Simulation summary

With r²SCAN, we obtain for the nearest metal to an H on metal at an O vacancy holding one H (charge +1) in amorphous InGaZnO4 (remark: such values missed their lab check; a learned potential made the glass; some sites include a lasting rearrangement of the glass) a mean absolute ⁷¹Ga quadrupolar coupling constant C_Q over 22 sites where that atom is Ga of 14.4 MHz, a lowest gallium-71 quadrupolar coupling magnitude C_Q across 22 sites where the atom is gallium of 5.6 MHz, a maximum absolute ⁷¹Ga quadrupolar coupling constant C_Q among 22 sites where that atom is Ga of 21.5 MHz, a std. dev. (1σ) of abs(C_Q) for ⁷¹Ga over 22 sites where the atom is Ga of 4.6 MHz, a size of the quadrupole coupling C_Q of ⁷¹Ga (mean over the 15 sites where it's bonded to 3 O and 1 H) of 12.9 MHz and a size of the quadrupole coupling C_Q of ⁷¹Ga (mean over the 7 sites where it's bonded to 4 O and 1 H) of 17.7 MHz. With r²SCAN+rVV10, we obtain for the reaction O-H* + AsH3 → O-AsH2* + H2 on OH-terminated amorphous SiO2 (4.1 OH nm⁻²) (1.45 nm² periodic slab model) (remark: not checked against measurements; one patch of a glass that a learned potential made; the slab has a lower form) a reaction energy with the products still adsorbed, referenced to the separated reactants of 0.22 eV, an overall reaction energy, separated reactants to separated products of 0.31 eV and a gaseous product desorption energy of 0.09 eV.